| Crystal | Symmetry | Theory | Electron band mass [m_e] |
|---|---|---|---|
| Li5WBr8 | Cmmm | r²SCAN+U | 8.40 |
| monoclinic CuMgScTe3 | P2_1/m | r²SCAN+rVV10 | 0.50 |